Calculated properties

When AuAg2KS2 [C2/c] is calculated with r2SCAN meta-GGA, the theoretical VBM–CBM gap is 1.8 eV.